Ca2Pd2Ag (Immm)
functional: DFT (PBEsol)
V/N: 21.2 A^3/atom

Ga4NP2As (I-42m), +1.8% shear strain between [110] and [001]
functional: DFT (PBEsol)
remark: without LO-TO splitting
highest optical phonon frequency at Γ: 541 cm^-1

LiTlRuH6 (P312)
functional: DFT (r2SCAN)
V/N: 10.6 A^3/atom

InAl4N5 (I-4)
functional: DFT (r2SCAN)
G_VRH: 113.5 GPa
Young's modulus (Voigt–Reuss–Hill average): 285.3 GPa
c11: 317.5 GPa
c12: 115.5 GPa
c13: 152.9 GPa

Zr3Zn (Pm-3n)
functional: TPSS
V/N: 20.3 A^3/atom

TeSO6 (R-3)
functional: DFT-LDA
direction-averaged hole mass m_h (harmonic mean): 2.199 m₀
G_VRH: 149.6 GPa
Young's modulus (Voigt–Reuss–Hill average): 337.5 GPa
c11: 305.1 GPa
c12: -7.56 GPa

Pb2MgSSe2 (Imm2), [100] axis strained by +1.5%, remaining dimensions unchanged
functional: DFT (PBEsol)
remark: doubtful
mean clamped-ion dielectric constant: 13.62
mean long-wavelength refractive index: 3.691

Zr6ScGa2O3 (C2/m)
functional: MACE-MPA-0 (machine-learned potential)
G_VRH: 36.15 GPa
Young's modulus (Voigt–Reuss–Hill average): 99.38 GPa
ν_H: 0.375
polycrystalline P-wave velocity: 5.293 km s⁻¹
transverse wave speed c_T in a polycrystalline solid: 2.369 km s⁻¹
θ_D from the mean sound velocity: 311.0 K

Ta3C2S (P63/mmc)
functional: DFT-LDA
formation energy: -0.82 eV/atom

BaFeO3 (Pm-3m), under biaxial strain of -2.25% in the (001) plane, other dimensions fixed
functional: PBEsol+DMFT
maximum dynamically screened moment of a d shell in the paramagnetic state: 3.679 μ_B
maximum equal-time d-shell moment: 3.851 μ_B

Ga4Sn3GeSe4 (Cm)
functional: rVV10
Ge–neighbour distance averaged over the 4 closest atoms: 2.585 angstrom
Sn–neighbour distance averaged over the 4 closest atoms: 2.695 angstrom

PbZn3Hg2S5Se (Cm)
functional: DFT (r2SCAN)
electron effective mass m*: 0.21 m₀

Zr2RuSi2 (Immm), -0.5% strain applied along the [001] axis
functional: hybrid DFT (HSE06)
V/N: 16.5 A^3/atom

Li3Sc3Ag3Al2Ga (Imm2)
functional: r2SCAN+D3(BJ)-ATM
remark: doubtful: the gap is so narrow that the bands may be crossed or inverted
calculated E_g^dir: 0.072 eV

Al3AsSb2 (P-4m2)
functional: DFT (PBEsol)
c13: 44.23 GPa
c33: 86.73 GPa
c44: 40.10 GPa
ν_H: 0.272
calculated Vickers hardness (empirical relation): 4.781 GPa
polycrystalline P-wave velocity: 4.964 km s⁻¹

La2PdSn3 (Cm)
functional: hybrid DFT (HSE06)
calculated energy gap: 0.00 eV

CsTlCu2Br3Cl (P1), (001) biaxial strain, ε = -2.4%
functional: DD-RSH-CAM+SOC
calculated E_g^dir: 4.877 eV

Ba3In3Ge2SbO14 (P321)
functional: DFT (r2SCAN)
ρ: 5.616 g/cm3
mean nearest-neighbour distance: 1.983 angstrom
a-axis length: 8.827 angstrom
lattice parameter c: 5.466 angstrom
avg. NN distance at the In site (4 neighbors): 2.057 angstrom

Cu2Al2SeTe3 (C2)
functional: DFT (r2SCAN)
direction-averaged hole mass m_h (harmonic mean): 0.326 m₀

Pd3FeCu2 (P4/mmm)
functional: hybrid DFT (HSE06)
calculated energy gap: 0.00 eV

Pt2InZn (Pmmm)
functional: SCAN
V/N: 15.5 A^3/atom

CsTaF6 (Fm-3m)
functional: PBEsol+D3(BJ)-ATM
G_VRH: 3.87 GPa
Young's modulus (Voigt–Reuss–Hill average): 10.55 GPa
c11: 34.17 GPa
c12: 2.19 GPa
c44: 0.60 GPa

BNbO4 (I-4)
functional: DFT (PBEsol)
remark: doubtful
electron effective mass m*: 2.60 m₀

AuGaTe2 (I-42d), +3.6% strain applied along the [110] axis
functional: DFT (PBEsol)
a-axis length: 6.323 angstrom
lattice parameter c: 11.95 angstrom
ρ: 7.261 g/cm3
mean nearest-neighbour distance: 2.665 angstrom
minimum first-shell coordination distance d_min of Ga: 2.652 angstrom
d_max from Ga to its first coordination shell: 2.674 angstrom